Calculated properties

Crystal; Space group; System; Functional; Remark; Result
2H-aluminum nitride; -; Cᵢ defect, charge 0, spin 1, about Cs symmetry, nucleus: N with 4 Al at 1.88 to 1.92 Å, 2.9 Å from the atom with the most spin; r2SCAN on HSE06 geometries; the ground state is unsure; "¹⁴N quadrupole coupling constant e²qQ/h 0.14 MHz; Voronoi spin population of the atom 0.048 electrons"
beta-silicon nitride; -; Sb_N defect, charge -3, spin 1/2, on the N site with 3 Si at a mean 1.74 Å, about C1 symmetry, nucleus: N with 3 Si at 1.75 to 1.82 Å, 2.75 Å from the atom with the most spin; r2SCAN on HSE06 geometries; this charge is never the stable one; "¹⁴N quadrupole coupling constant e²qQ/h -2.40 MHz; Voronoi spin population of the atom 0.093 electrons"
wurtzite gallium nitride; P6₃mc; Mn_Ga defect, charge -1, spin 5/2, about C3v symmetry, nucleus: N with 3 Ga at 1.90 to 1.91 Å and 1 Mn at 2.08 Å, 2.08 Å from the atom with the most spin; r2SCAN on HSE06 geometries; -; "¹⁴N quadrupole coupling constant e²qQ/h -1.48 MHz; Voronoi spin population of the atom 0.075 electrons"
sinoite (disilicon dinitride oxide); -; V_N defect, charge +2, spin 1/2, about C1 symmetry, nucleus: N with 3 Si at 1.68 to 1.75 Å, 3.21 Å from the atom with the most spin; r2SCAN on HSE06 geometries; this charge is never the stable one; "¹⁴N quadrupole coupling constant e²qQ/h -1.65 MHz; Voronoi spin population of the atom 0.092 electrons"
monoclinic hafnium oxide; -; N_O–Hᵢ center, charge +1, spin 1/2, on the O site with 3 Hf at a mean 2.08 Å, about C1 symmetry, nucleus: N with 1 H at 1.03 Å and 3 Hf at 2.17 to 2.50 Å, part of the defect and with the most spin; PBEsol on HSE06 geometries; "this charge is never the stable one; the sign means little, as η is near 1"; ¹⁴N quadrupole coupling constant e²qQ/h 4.03 MHz